First-principles data

| crystal | system | method | net Bader charge on the adsorbate [e] | work function change on adsorption (one adsorbate per 1.48 nm²) [eV] | highest harmonic wavenumber of the adsorbate [cm-1] |
|---|---|---|---|---|---|
| Al(iPr-amd)(C2H5) adsorbed on Al/Cu-terminated η2-CuAl(001) (axes b < c < a) | iPr-amd: N,N'-diisopropylacetamidinate | rev-vdW-DF2 | -1.04 | -0.62 | 3043 |